(0 1 0) SnZnAsP surface (space group Cc), 12.2 Å thick layer by DFT-PBEsol => calculated minimum direct band gap 0.757 eV
SbGaSe2Te (space group Cm), sheet, 1 layer by DFT (LDA) (remark: doubtful: it includes the strain energy of another functional's geometry) => ΔHf -0.25 eV per atom